DFT results

| compound | symmetry | case | functional | remark | substitution energy [eV] |
|---|---|---|---|---|---|
| zinc-blende GaSb | F-43m | W substituting for Ga, 1 in 16 | PBEsol | doubtful: a missing or small moment may come from starting with too little spin, or none | 4.0 |
| monoclinic In3Al3PAs5 | Pm, #6 | point defect Si_As (site 3 of 5), sublattice concentration 1/10 | GAM | doubtful: it includes the strain energy of another functional's geometry | 1.4 |
| Cu2Al3 | P-3m1 | Sn substituting for Cu, 1 in 12 | r2SCAN | doubtful | 3.1 |
| trigonal PtSbSe | P3m1, #156 | point defect Mo_Sb, sublattice concentration 1/9 | TM | doubtful: it includes the strain energy of another functional's geometry | 1.2 |
| rhombohedral Zr2PS2 | R-3m, #166 | point defect Cl_S, sublattice concentration 1/14 | SOGGA11 | doubtful: it includes the strain energy of another functional's geometry | -0.1 |
| BaScAu | P4/nmm | Lu substituting for Sc, 1 in 8 | PET-OMat-S (machine-learned potential) | - | -0.1 |
| tetragonal BaMgBiF | P4/nmm, #129 | point defect Ag_Mg, sublattice concentration 1/8 | PBEsol | - | 1.0 |
| hexagonal MnFe | P-6m2, #187 | point defect Cr_Fe, sublattice concentration 1/18 | r2SCAN | - | 0.0 |